DFT-PBEsol gives HfZr2Pt2NiAl3 [Amm2] a N(E) within ~0.4 eV of E_F of 0.423 states/eV per atom.

DFT-HSE06 gives NiSeTe [P213] a theoretical band gap of 0.00 eV.

DFT-PBEsol gives GdSb2O4Cl [P4/mmm] a single-crystal elastic constant C44 of 25.57 GPa, a largest local magnetic moment (spin contribution) of 6.770 Bohr magnetons, a VRH Poisson's ratio of 0.278, a polycrystalline longitudinal sound velocity of 4.636 km s⁻¹, a polycrystalline shear wave velocity of 2.570 km s⁻¹ and a θ_D from the mean sound velocity of 342.3 K.

DFT-PBEsol gives Cd2Zn4S2TeSe3 [Cm] (under uniaxial strain of -1% in the [001] direction) an electron band mass of 0.09 mₑ.

HSE06+D3(BJ) gives Bi3InS6 [R3m] a theoretical band gap of 1.46 eV.

PBEsol+SOC predicts that Pd2Co3In2 [C2/m] has a net magnetic moment μ of 0.65 μB per atom.

DFT-PBEsol gives KHg2PSe4 [I222] a mean atomic volume of 27.0 Å3/atom.

DFT-r2SCAN gives HfPdFeGa [F-43m] (remark: not the ground state) a ρ of 11.23 g/cm3, an average distance from each atom to its closest neighbor of 2.701 Å, a cell parameter a of 6.238 Å and an average distance from the Fe site to its 8 nearest neighbors of 2.701 Å.

SevenNet-l3i5 (machine-learned potential) gives Mg2Pd6B [Fm-3m] (under uniaxial strain of +3% in the [110] direction) a mean atomic volume of 15.1 Å3/atom.

DFT (LDA) gives 1T-HfTe2 [P-3m1] a mean atomic volume of 27.4 Å3/atom.

HSE06+D3 gives C7H7BrN2S [P-1] (at 1 GPa) a theoretical minimum direct band gap of 4.392 eV.

DFT-PBEsol gives Pd4NiAgSn2 [Pmmm] a theoretical band gap of 0.00 eV.

DFT-HSE06 predicts that cesium tetrabromomanganate(II) (Cs2MnBr4) [I4/mmm] (with the lattice vectors of Cs2MnCl4) has an average distance from each atom to its closest neighbor of 2.840 Å and a d_avg (Br site to first-shell neighbours) of 2.618 Å.

DFT-PBEsol gives Li2MnCl4 [I-4] (120° spiral spin structure) an average distance from each atom to its closest neighbor of 2.340 Å.

MS-B86bl gives hexagonal niobium diboride a N(E) within ~0.2 eV of E_F of 0.338 states/eV per atom and a mean magnitude of the group velocity on the Fermi surface of 8.369 10⁵ m/s.

DFT-r2SCAN predicts that Ga3Al5N8 [P1] (P1 ordering, 50% unlike pairs) has a relative energy taking the Pm atomic ordering with 50% unlike-species pairs as zero of -3.257 meV/atom.